CaCu2P2 (space group P-3m1) by PBEsol -> ΔEf -0.52 eV per atom
Mg4Hg3O7 (space group I4/mmm) by AM05 (remark: doubtful: it includes the strain energy of another functional's geometry) -> ΔEf -1.65 eV per atom
Zr2NbSb (space group Ama2) by HSE06 (remark: doubtful: it includes the strain energy of another functional's geometry) -> ΔEf -0.41 eV per atom
Cu2ZnSiSe2Te2 (space group Fmm2) by PET-MAD-S 1.6+D3(BJ) (machine-learned potential) -> ΔEf -0.32 eV per atom
TaAu3 (space group I4/mmm) by PBEsol -> ΔEf -0.03 eV per atom
Sc3PS2 (space group Immm) by MS1 -> ΔEf -1.87 eV per atom
BaCdO2 (space group P3121) by HSE06 -> ΔEf -1.85 eV per atom
In2Ga4As3NSb2 (space group P1) by PBEsol (remark: doubtful: it relaxed to a cell whose proportions differ from the given one's by over 8%) -> ΔEf -0.14 eV per atom